tetragonal GeSi₇C₈ in P4̄m2 (temperature: 300, carriers: electrons, doping: 19) was studied in r²SCAN's bands with HSE06's correction to the gap (without spin-orbit coupling), where its theoretical band gap of the band structure used equals 2.27 eV.